Computed values

Task: estimate the r2SCAN with HSE06 band edges result for interstitial Ar in ceria (CeO2) (Fm-3m) (remark: the carriers may be the host's own; r2SCAN misplaces the host's 4f levels; a lower state may be missing; the guest may have taken a host atom's site; the host's gap may be too narrow; the carriers probably lie mostly on the host's atoms).
Answer: (2+/0) thermodynamic transition level above the valence band edge 0.36 eV and (2+/0) thermodynamic transition level below the conduction band edge 3.27 eV